Calculated properties

Compound, Theory, Closest atomic contact across the interface [Å], Dipole potential step across the interface [eV]
trigonal hafnium ditelluride (0001)/rhombohedral germanium telluride (11-20) interface, r²SCAN+rVV10, 3.49, 0.03
rhombohedral diyttrium carbide (10-14)/tetragonal K2MgH4(001) interface, r²SCAN+rVV10, 2.49, 2.25
orthorhombic nickel germanide (001)/tetragonal Ba2HfS4(001) interface, r²SCAN+rVV10, 2.44, 1.54
cubic Mo3Ga(110)/orthorhombic Ca3GeO(121) interface, r²SCAN+rVV10, 2.37, 2.11